DFT results

formula & space group & method & formation energy per atom [eV/atom] \\
\hline
monoclinic potassium indium selenide KInSe$_{2}$ & C2/c, #15 & r2SCAN0 & -1.19 \\